Simulation summary

compound, symmetry, case, functional, result
NaYI4, P2/m, -, DFT-r2SCAN, compression modulus 8 GPa
RbPrTe4, P4/nbm, (111) surface, DFT-r2SCAN, surface energy γ 0.35 J m⁻²